Simulation summary

| formula | method | remark | result |
|---|---|---|---|
| P63mc InN(10-10) on F-43m BAs(111)A, fit 2 | r2SCAN+rVV10 with HSE06 band edges | - | ΔE$_v$ (InN relative to BAs) -0.946 eV; ΔE$_c$ (InN relative to BAs) -2.02 eV |
| BaMg$_2$P$_2$(10$\bar{1}$1)/cubic GeTe(100) junction, coincidence cell 3 | r2SCAN+rVV10 with HSE06 band edges | - | ΔE$_v$ (BaMg$_2$P$_2$ relative to GeTe) -0.902 eV; ΔE$_c$ (BaMg$_2$P$_2$ relative to GeTe) 0.573 eV |
| Ag(111) on top of B$_6$P(0001) | r2SCAN+rVV10 with HSE06 band edges | this method failed a lab check: a barrier's change between two metals on one substrate | electron barrier height 1.44 eV; hole barrier height 1.76 eV |
| BiGaO$_3$(001)/AlNbO$_4$(20$\bar{1}$) junction | r2SCAN+rVV10 with HSE06 band edges | - | ΔE$_v$ (BiGaO$_3$ relative to AlNbO$_4$) 0.00981 eV; ΔE$_c$ (BiGaO$_3$ relative to AlNbO$_4$) -2.16 eV |
| I4/mcm W5Si3(100) on Pnma Sr3GeO(010) | r2SCAN+rVV10 with HSE06 band edges | this method failed a lab check: a barrier's change between two metals on one substrate | electron barrier height 0.936 eV; hole barrier height -0.278 eV |
| Nb$_6$C$_5$(021) on an AgGaSe$_2$(101) substrate | r2SCAN+rVV10 | this method failed a lab check: work of separation | interfacial work of separation 1.76 J/m² |
| Cu$_3$Sn(001) on a Sr$_2$Sn(001) substrate | r2SCAN+rVV10 | this method failed a lab check: work of separation | interfacial work of separation 1.41 J/m² |
| PtSe2 on PtSeS | r2SCAN+rVV10 with HSE06 band edges | this method failed a lab check: barrier for holes | ΔE$_v$ (PtSeS relative to PtSe$_2$) -0.735 eV |